With r²SCAN+rVV10, we obtain for a 3-atom Au cluster on monolayer MoTe2 (lowest form found, unreacted with the surface) (remark: this method missed its lab check) a binding energy per atom against isolated adatoms (positive if bound) of 0.79 eV, an energy to detach one atom as an isolated adatom of 1.05 eV, an energy per atom relative to the bulk metal of 1.64 eV and a binding energy per atom against free atoms (positive if bound) of 2.18 eV.